Computed values

Compound, Symmetry, System, Functional, Remark, Formation energy [eV]
PrBi2O4I, "P4/mmm, tetragonal", "neutral Bi on the I site (Bi_I), 32-atom cell, from the pure elements", PET-OMat-S (machine-learned potential), -, 3.08
Pd3Au4Cu, "C2/m, monoclinic", "neutral vacant Au site (Va_Au) (next to 4 Au, 3 Cu and 5 Pd), 32-atom cell, from the pure elements", r²SCAN, -, 1.30
BaOsBiO6, "P312, trigonal", "neutral F interstitial (F_i), 27-atom cell, from the pure elements", HSE06, doubtful: it includes the strain energy of another functional's geometry, -2.50
PdSe6Cl2, "P21/c, monoclinic", "neutral Cl on the Pd site (Cl_Pd), 36-atom cell, from the pure elements", GGA-PBEsol, doubtful: it includes the strain energy of another functional's geometry, 1.53
ordered W0.875Mo0.125N, "P2, monoclinic", "neutral vacant W site (Va_W) (site 4 of 4), 32-atom cell, from the pure elements", r²SCAN, -, -2.78
NiAu4Cu3Sn4, "Pmmm, orthorhombic", "neutral Sn on the Cu site (Sn_Cu) (site 3 of 3), 24-atom cell, from the pure elements", WC, doubtful: it includes the strain energy of another functional's geometry, 1.10
Ag12InSn3, P4/mmm, "neutral Ag vacancy (site 3 of 5), 32-atom cell, from the pure elements", MACE-MPA-0 (machine-learned potential), -, 0.50
Li3LuBr6, "C2, monoclinic", "neutral vacant Li site (Va_Li) (site 3 of 3), 30-atom cell, from the pure elements", r²SCAN, -, 4.47
Sc5Pd2As, Fmmm, "neutral As vacancy, 32-atom cell, from the pure elements", HSE06, doubtful: it includes the strain energy of another functional's geometry, 4.13
Sr5Tl3, "Fmmm, orthorhombic", "neutral vacant Tl site (Va_Tl) (10-fold site), 32-atom cell, Sr-rich", r²SCAN, -, 0.33
Nb3Mn8Ir, P3m1, "neutral Nb vacancy (next to 1 Ir, 12 Mn and 3 Nb), 36-atom cell, from the pure elements", r²SCAN, -, 3.55
SrLa2HfO6, "R3, rhombohedral", "neutral vacant Sr site (Va_Sr), 40-atom cell, from the pure elements", PET-OMat-S (machine-learned potential), -, 7.78